Calculated properties

| Formula | Case | Theory | Remark | ¹⁷O isotropic hyperfine coupling constant [MHz] | ¹⁷O hyperfine coupling Axx (smallest-magnitude principal value) [MHz] | Intermediate-magnitude principal value of the ¹⁷O hyperfine tensor [MHz] | ¹⁷O hyperfine tensor eigenvalue of greatest magnitude [MHz] |
|---|---|---|---|---|---|---|---|
| amorphous InGaZnO4 cooled from the melt at 270 K/ps | O atom (neighbours Zn at 1.95 Å (which has 4 O), In at 2.10 Å (5 O), In at 2.20 Å (6 O); H at 2.30 Å; 2.3 Å from the defect) at interstitial H (charge 0; as H on metal; nearest metals Zn at 1.8 Å, Zn at 2.0 Å, In at 2.3 Å, Ga at 2.7 Å and Ga at 3.1 Å) | HSE06 on r2SCAN geometries | a learned potential made the glass; this form is never the stable one in HSE06 | -33.0 | 4.0 | 4.0 | -109 |